Calculated properties

Compound, Symmetry, Functional, Remark, Result
pseudo-hollandite RbCr5Se8, -, r2SCAN, "may be too low, without LO-TO splitting", largest phonon frequency in the Brillouin zone 296 1/cm
thallium chromium fluoride (TlCrF4), C2/c, r²SCAN+U, -, largest phonon frequency in the Brillouin zone 654 1/cm; maximum ω_LO(Γ) 642 1/cm; phonon band centre 259 1/cm; Debye temperature from the mean phonon frequency 498 K; maximum phonon gap width Δω_max 0 1/cm; zero-point energy 48.2 meV per atom
calcium manganese gallium oxide (Ca2MnGaO5), Pnma, r²SCAN+U, "may be too low, without LO-TO splitting", largest phonon frequency in the Brillouin zone 705 1/cm
BaMg2Si2O7, C2/c, r2SCAN, -, largest phonon frequency in the Brillouin zone 1059 1/cm; maximum ω_LO(Γ) 1059 1/cm; phonon band centre 448 1/cm; Debye temperature from the mean phonon frequency 859 K; maximum phonon gap width Δω_max 136 1/cm; zero-point energy 83.3 meV per atom
silver magnesium rhodium fluoride (AgMgRhF6), P-31c, r2SCAN, -, largest phonon frequency in the Brillouin zone 571 1/cm; phonon band centre 284 1/cm; Debye temperature from the mean phonon frequency 544 K; maximum phonon gap width Δω_max 47 1/cm; zero-point energy 52.7 meV per atom; specific heat at constant volume at 298 K 0.535 J/(g K)
NiGeF6, R-3, r²SCAN+U, -, largest phonon frequency in the Brillouin zone 697 1/cm; maximum ω_LO(Γ) 694 1/cm; phonon band centre 328 1/cm; Debye temperature from the mean phonon frequency 630 K; maximum phonon gap width Δω_max 58 1/cm; zero-point energy 61.1 meV per atom
Sc2S3-type Lu2Se3, -, r²SCAN+rVV10, -, largest phonon frequency in the Brillouin zone 224 1/cm; maximum ω_LO(Γ) 224 1/cm; phonon band centre 130 1/cm; Debye temperature from the mean phonon frequency 249 K; maximum phonon gap width Δω_max 0 1/cm; zero-point energy 24.1 meV per atom
YP5O14, C2/c, r2SCAN, -, largest phonon frequency in the Brillouin zone 1404 1/cm; phonon band centre 545 1/cm; Debye temperature from the mean phonon frequency 1045 K; maximum phonon gap width Δω_max 146 1/cm; zero-point energy 101.3 meV per atom; specific heat at constant volume at 298 K 0.655 J/(g K)
magnesium cadmium zinc oxide (Mg30CdZnO32), P4/mmm, r2SCAN, -, largest phonon frequency in the Brillouin zone 713 1/cm; maximum ω_LO(Γ) 713 1/cm; phonon band centre 388 1/cm; Debye temperature from the mean phonon frequency 745 K; maximum phonon gap width Δω_max 7 1/cm; zero-point energy 72.2 meV per atom
CuF3, R-3c, r2SCAN, -, largest phonon frequency in the Brillouin zone 603 1/cm; maximum ω_LO(Γ) 603 1/cm; phonon band centre 312 1/cm; Debye temperature from the mean phonon frequency 599 K; maximum phonon gap width Δω_max 44 1/cm; zero-point energy 58.0 meV per atom
CaMnP4O12, C2/c, r²SCAN+U, -, largest phonon frequency in the Brillouin zone 1355 1/cm; maximum ω_LO(Γ) 1343 1/cm; phonon band centre 513 1/cm; Debye temperature from the mean phonon frequency 985 K; maximum phonon gap width Δω_max 102 1/cm; zero-point energy 95.5 meV per atom
ordered BeTe0.5S0.5, I-42d, r2SCAN, -, largest phonon frequency in the Brillouin zone 593 1/cm; phonon band centre 333 1/cm; Debye temperature from the mean phonon frequency 639 K; maximum phonon gap width Δω_max 125 1/cm; zero-point energy 61.9 meV per atom; specific heat at constant volume at 298 K 0.442 J/(g K)